First-principles data

According to DFT (LDA), palladium cobalt silicide (PdCo<sub>2</sub>Si<sub>6</sub>) [P-3m1, No. 164] has a formation enthalpy of -0.51 eV per atom.